Calculated properties

At the r²SCAN level, ZnGe4O9 (C2, No. 5) shows a mean distance from the Zn site to its 7 nearest neighbours of 2.336 Å.